WS2 (space group P63/mmc), -0.5% biaxial strain in the (0001) plane by PBE+D3(BJ) → strain energy 0.909 meV atom⁻¹, direction-averaged in-plane stress σip (positive for tension) -1.547 GPa
NbBi (space group I41md), +1.6% biaxial strain in the (001) plane by LDA → strain energy 7.668 meV atom⁻¹, direction-averaged in-plane stress σip (positive for tension) 3.421 GPa
orthorhombic Zr2PbBaO6 (space group Pmm2, No. 25), +0.5% uniaxial strain along [010] by SevenNet-0 (machine-learned potential) → strain energy 0.246 meV atom⁻¹, σ (uniaxial, tension positive) 0.985 GPa
rhombohedral AlSc3Zn2O8 (space group R-3m, No. 166), +2% biaxial strain in the (0001) plane, other dimensions held by PBEsol → strain energy 10.15 meV atom⁻¹, direction-averaged in-plane stress σip (positive for tension) 7.323 GPa
tetragonal FeRuV2 (space group P4/mmm, No. 123), +1.6% biaxial strain in the (100) plane, other dimensions held by CHGNet 0.3.0 (machine-learned potential) → strain energy 7.767 meV atom⁻¹, direction-averaged in-plane stress σip (positive for tension) 5.757 GPa
orthorhombic NiFeB2 (space group Amm2, No. 38), +2.4% biaxial strain in the (001) plane, other dimensions held by MACE-MPA-0 (machine-learned potential) → strain energy 13.33 meV atom⁻¹, direction-averaged in-plane stress σip (positive for tension) 10.58 GPa
InGaS2 (space group P-6m2), -1.5% uniaxial strain along [0001] by PBE+D3 → strain energy 0.720 meV atom⁻¹, σ (uniaxial, tension positive) -0.661 GPa
HfVO4 (space group I-4m2), -2% biaxial strain in the (001) plane by PET-OMat-S (machine-learned potential) → strain energy 8.530 meV atom⁻¹, direction-averaged in-plane stress σip (positive for tension) -5.061 GPa